{"compound": "EuMgAg5", "space_group": "I-4m2", "method": "DFT (r2SCAN)", "volume magnetization μ_0M [T]": 0.59, "Fermi-level spin polarization [%]": 23}
{"compound": "rubidium potassium magnesium antimonide RbKMg₂Sb₂", "space_group": "P4mm, #99", "method": "r2SCAN+rVV10", "energy above the convex hull [meV per atom]": 3, "E_coh per atom [eV per atom]": 2.56, "ρ [g/cm^3]": 3.55, "spin-orbit-corrected formation energy per atom [eV per atom]": -0.735}
{"compound": "barium platinum zinc germanide Ba₂Pt₄ZnGe₃", "space_group": "P4̄m2, #115", "method": "DFT (r2SCAN)", "intensity reflection coefficient at 450 nm [%]": 42, "intensity reflection coefficient at 550 nm [%]": 54, "intensity reflection coefficient at 633 nm [%]": 53, "intensity reflection coefficient at 650 nm [%]": 54}
{"compound": "Ca6Rh2N", "space_group": "P21/c", "method": "DFT (r2SCAN)", "electronic density of states at the Fermi level N(E_F) [per eV per atom]": 0.40}
{"compound": "silver copper bromide AgCu₂Br₆", "space_group": "C2/c, #15", "method": "r2SCAN+U+rVV10", "net magnetization [μB per atom]": 0.11}
{"compound": "Y₂Ru₃Rh intermetallic", "space_group": "R3̄m, #166", "method": "DFT (r2SCAN)", "interband ε_2 at 0.5 eV": 82, "interband ε_2 at 0.75 eV": 60, "interband ε_2 at 1 eV": 53, "interband ε_2 at 1.25 eV": 54, "interband ε_2 at 1.5 eV": 61, "interband ε_2 at 2 eV": 34}
{"compound": "CsKPtH2", "space_group": "R3m", "method": "hybrid DFT (HSE06)", "calculated band gap E_g [eV]": 3.23}
{"compound": "Sc2Mn4Ni3C3", "space_group": "C2/c", "method": "DFT (r2SCAN)", "average Bader volume of Sc [Å^3]": 9.9, "average Bader volume of Mn [Å^3]": 9.8, "average Bader volume of Ni [Å^3]": 15.2, "average Bader volume of C [Å^3]": 10.4}